1. glassy Ga$_2$O$_3$, O atom (bonded to 3 Ga; 3.14 Å from the defect) at an O vacancy (charge 0; the missing O was bonded to 3 Ga; nearest metals Ga at 1.5 Å, Ga at 1.7 Å, Ga at 2.2 Å, Ga at 3.3 Å and Ga at 3.5 Å): HSE06 on r2SCAN geometries (remark: such values missed their lab check; a learned potential made the glass) ¹⁷O C_Q 6.12 MHz